DFT results

PBE predicts that the (111) face of L12 MnNi₃ [Pm-3m] (slab thickness = 6.2 Å) has an average DOS within approximately ±0.2 eV of the Fermi level of 1.227 states/eV per atom, a spin polarization near the Fermi level of -38.66 % and a maximum spin magnetic moment on a single atom of 3.666 μ_B.

LDA gives AuAg₃ [C2/m] an average DOS within approximately ±0.2 eV of the Fermi level of 0.247 states/eV per atom.

PBE gives the (100) face of Ta₂W [Fmmm] (slab thickness = 8.1 Å) an average DOS within approximately ±0.2 eV of the Fermi level of 0.927 states/eV per atom.

PBE predicts that the (100) face of WGeSi [I4mm] (slab thickness = 4.9 Å) has an average DOS within approximately ±0.2 eV of the Fermi level of 0.474 states/eV per atom.

SCAN gives the (111) face of fcc Ag (slab thickness = 7.2 Å) an average DOS within approximately ±0.2 eV of the Fermi level of 0.292 states/eV per atom.

PBE predicts that the (10-11) face of CaAl₂Ge₂ [P-3m1] (slab thickness = 9.7 Å) (remark: doubtful) has an average DOS within approximately ±0.2 eV of the Fermi level of 0.070 states/eV per atom.

PBEsol predicts that the (110) surface of LiIrGa2 [Fm-3m] (8.5 Å film) has an average DOS within approximately ±0.2 eV of the Fermi level of 0.399 states/eV per atom.

PBEsol gives Au₃In [Pmmn] an average DOS within approximately ±0.2 eV of the Fermi level of 0.306 states/eV per atom.

PBEsol predicts that the (10-10) surface of Cr2GaC MAX phase [P63/mmc] (9.8 Å film) has an average DOS within approximately ±0.2 eV of the Fermi level of 0.834 states/eV per atom, a spin polarization near the Fermi level of 15.97 % and a maximum spin magnetic moment on a single atom of 1.882 μ_B.

PBEsol predicts that the (001) face of FeB-type YNi (slab thickness = 5.4 Å) (remark: doubtful: the k-mesh, or the interpolation on it, may be too coarse) has an average DOS within approximately ±0.2 eV of the Fermi level of 0.572 states/eV per atom.

PBE predicts that the (001) face of MnFe₂ [Fmmm] (slab thickness = 6.0 Å) has an average DOS within approximately ±0.2 eV of the Fermi level of 1.373 states/eV per atom, a spin polarization near the Fermi level of 10.21 % and a maximum spin magnetic moment on a single atom of 2.250 μ_B.

PBEsol predicts that the (100) surface of EuMnCoAs2 [I-4m2] (7.9 Å film) (remark: doubtful) has an average DOS within approximately ±0.2 eV of the Fermi level of 1.246 states/eV per atom and a spin polarization near the Fermi level of 23.04 %.

PBE predicts that the (100) surface of YNi2P2 [I4/mmm] (5.7 Å film) has an average DOS within approximately ±0.2 eV of the Fermi level of 0.577 states/eV per atom.

revPBE predicts that the (010) surface of LaAu [Cmcm] (11.4 Å film) has an average DOS within approximately ±0.2 eV of the Fermi level of 1.100 states/eV per atom.

PBEsol predicts that the (111) face of fluorite-type PtSn₂ (slab thickness = 11.2 Å) has an average DOS within approximately ±0.2 eV of the Fermi level of 0.415 states/eV per atom.

PBE+D3(BJ) gives a 2D sheet of ReSSe [P-3m1] (1 monolayer) an average DOS within approximately ±0.2 eV of the Fermi level of 0.553 states/eV per atom.

PBE gives the (110) surface of TiMnGa2 [Pmmm] (8.8 Å film) (remark: doubtful) an average DOS within approximately ±0.2 eV of the Fermi level of 0.844 states/eV per atom, a spin polarization near the Fermi level of -7.37 % and a maximum spin magnetic moment on a single atom of 2.845 μ_B.

PBEsol gives VRh2Sn [I4/mmm] an average DOS within approximately ±0.2 eV of the Fermi level of 0.823 states/eV per atom, a mean Fermi speed of 2.236 10⁵ m/s, a spin polarization near the Fermi level of 70.38 % and a maximum spin magnetic moment on a single atom of 1.046 μ_B.

PBEsol predicts that the (100) face of TiPdSi₂ [Pmn2₁] (slab thickness = 5.9 Å) has an average DOS within approximately ±0.2 eV of the Fermi level of 0.649 states/eV per atom.

PBEsol predicts that the (11-20) surface of CSi3 [R3m] (10.0 Å film) has an average DOS within approximately ±0.2 eV of the Fermi level of 0.305 states/eV per atom.

PBE predicts that a (0001) film of Co (about 14 Å thick, with Ag for the outermost Co) has an average DOS within approximately ±0.2 eV of the Fermi level of 0.766 states/eV per atom, a spin polarization near the Fermi level of -59.23 % and a maximum spin magnetic moment on a single atom of 1.604 μ_B.

PBE gives the (110) surface of MnNi2 [I4/mmm] (7.5 Å film) an average DOS within approximately ±0.2 eV of the Fermi level of 1.107 states/eV per atom, a spin polarization near the Fermi level of -31.90 % and a maximum spin magnetic moment on a single atom of 3.744 μ_B.

PBEsol gives the (010) face of Ir₃Rh [C2/m] (slab thickness = 8.1 Å) an average DOS within approximately ±0.2 eV of the Fermi level of 1.284 states/eV per atom.

PBE predicts that a (110) film of CoGa (about 12 Å thick, with Ti for the outermost Ga) has an average DOS within approximately ±0.2 eV of the Fermi level of 0.844 states/eV per atom.